Simulation summary

Crystal, Space group, System, Theory, Remark, Result, observed
MgCdSc4O8, "F-43m, cubic", constrained to the MgCdIn4O8 lattice, DFT (PBEsol), -, lowest optical phonon at the zone centre (negative if imaginary) 127.4 cm⁻¹; mean electronic relative permittivity 4.354; long-wavelength refractive index (mean over directions) 2.087; birefringence (extraordinary less ordinary index) 0.000, -
SnSiO4, "Cmmm, orthorhombic", +0.5% [001] uniaxial strain, DFT (PBE), -, lowest optical phonon at the zone centre (negative if imaginary) 143.7 cm⁻¹; mean electronic relative permittivity 4.171, -
NaNbS2, "P63/mmc, hexagonal", -, revPBE, -, lowest optical phonon at the zone centre (negative if imaginary) 48.47 cm⁻¹, -
Ge7Si3, "R3m, rhombohedral", -, Tersoff (force field), -, lowest optical phonon at the zone centre (negative if imaginary) 65.60 cm⁻¹, -
zinc chloride, "P-3m1, trigonal", -, DFT-LDA, -, lowest optical phonon at the zone centre (negative if imaginary) 136.2 cm⁻¹, -
CuInBr4, "R-3m, rhombohedral", -, MACE-MPA-0 (machine-learned potential), -, lowest optical phonon at the zone centre (negative if imaginary) -85.95 cm⁻¹, -
Mn3Ni, "Pm-3m, cubic", -, DFT (PBEsol), doubtful, lowest optical phonon at the zone centre (negative if imaginary) 60.33 cm⁻¹, -
Mo2SeS3, -, 2D sheet, Stillinger-Weber (force field), -, lowest optical phonon at the zone centre (negative if imaginary) 135.7 cm⁻¹, -
Na2TaBiO6, "P4/mmm, tetragonal", -, MACE-MPA-0 (machine-learned potential), -, lowest optical phonon at the zone centre (negative if imaginary) -122.8 cm⁻¹, -
Pb3HgSe4, "R3m, rhombohedral", -, PET-OMAD-S (machine-learned potential), -, lowest optical phonon at the zone centre (negative if imaginary) -25.04 cm⁻¹, -
TaAsCl, -, "2D sheet, +3.2% uniaxial strain along the shortest lattice vector, other dimensions fixed", DFT (PBE), -, lowest optical phonon at the zone centre (negative if imaginary) 81.13 cm⁻¹, -
hexagonal cadmium sulfide, -, +2% equibiaxial strain in (10-10), SevenNet-l3i5+D3(BJ) (machine-learned potential), -, lowest optical phonon at the zone centre (negative if imaginary) 35.28 cm⁻¹, -
Co2Ni2GeSi3, "Pm, monoclinic", -, SevenNet-l3i5 (machine-learned potential), -, lowest optical phonon at the zone centre (negative if imaginary) 136.4 cm⁻¹, -
SrAl2ZrO6, "I-42m, tetragonal", -, MACE-MPA-0+D3(BJ) (machine-learned potential), -, lowest optical phonon at the zone centre (negative if imaginary) -237.4 cm⁻¹, -
RbYS2, R-3m, +1% biaxial strain in the (11-20) plane, DFT (PBEsol), -, lowest optical phonon at the zone centre (negative if imaginary) 74.88 cm⁻¹, -
WMo, "Cmme, orthorhombic", "+1.6% biaxial strain parallel to (001), zero out-of-plane strain", DFT (PBEsol), -, lowest optical phonon at the zone centre (negative if imaginary) 101.8 cm⁻¹, -
Sc2AlN3, "P-3m1, trigonal", -, DFT (PBE), -, lowest optical phonon at the zone centre (negative if imaginary) 176.8 cm⁻¹, -
InAlO3, "R-3c, rhombohedral", -, DFT (r2SCAN), -, lowest optical phonon at the zone centre (negative if imaginary) -145.1 cm⁻¹, -
Sn2GeSi, "R3m, rhombohedral", -, GFN1-xTB (tight binding), -, lowest optical phonon at the zone centre (negative if imaginary) 11.01 cm⁻¹, -
ScAlN2, "P3m1, trigonal", -, DFT (PBEsol), -, lowest optical phonon at the zone centre (negative if imaginary) 207.1 cm⁻¹; mean electronic relative permittivity 5.936; long-wavelength refractive index (mean over directions) 2.436; birefringence (extraordinary less ordinary index) -0.002, -
BaAgBi, "P63/mmc, hexagonal", 0.5 GPa, DFT (PBEsol), -, lowest optical phonon at the zone centre (negative if imaginary) 30.03 cm⁻¹, -
MgCrO2, "P4/mmm, tetragonal", -, MACE-MPA-0 (machine-learned potential), not the ground state, lowest optical phonon at the zone centre (negative if imaginary) -228.6 cm⁻¹, -
gallium(II) sulfide, -, "2D sheet, uniaxially strained in-plane by -0.8%, normal to a shortest lattice vector", DFT (PBE), -, lowest optical phonon at the zone centre (negative if imaginary) 67.93 cm⁻¹, -
AlH3, R-3c, -0.8% biaxial strain in the (0001) plane, MACE-MPA-0 (machine-learned potential), -, lowest optical phonon at the zone centre (negative if imaginary) 336.8 cm⁻¹, -
MnP-type NiSi, Pnma, +2% biaxial strain in the (001) plane, GFN1-xTB (tight binding), doubtful: it relaxed to a cell whose proportions differ from the given one's by over 8%, lowest optical phonon at the zone centre (negative if imaginary) 58.45 cm⁻¹, -
TiSiS2, "Pmm2, orthorhombic", -, DFT-LDA, -, lowest optical phonon at the zone centre (negative if imaginary) 121.1 cm⁻¹, -
BiInBr6, -, "sheet, +4.8% biaxial strain in its plane", PET-MAD-S 1.6+D3(BJ) (machine-learned potential), -, lowest optical phonon at the zone centre (negative if imaginary) 29.76 cm⁻¹, -
O3-type sodium chromium disulfide, -, -3% equibiaxial strain in (0001), DFT (PBEsol), -, lowest optical phonon at the zone centre (negative if imaginary) 143.8 cm⁻¹, -
2H-lead iodide, "P-3m1, trigonal", -0.75% equibiaxial strain in (0001), PBE+D3(BJ), -, lowest optical phonon at the zone centre (negative if imaginary) 62.81 cm⁻¹; mean electronic relative permittivity 6.299; long-wavelength refractive index (mean over directions) 2.510, "unstrained PbI2 (P-3m1): electronic permittivity 6.1 (in the basal plane, infrared reflectivity), refractive index 2.7"
InGaPAs, P3m1, -, DFT (PBE), -, lowest optical phonon at the zone centre (negative if imaginary) 53.47 cm⁻¹, -
InLiO, "P4/mmm, tetragonal", -0.8% equibiaxial strain in (110), PET-MAD-S 1.6 (machine-learned potential), -, lowest optical phonon at the zone centre (negative if imaginary) 144.2 cm⁻¹, -
scrutinyite (lead dioxide), -, +1% equibiaxial strain in (100), DFT (PBEsol), -, lowest optical phonon at the zone centre (negative if imaginary) 77.88 cm⁻¹, -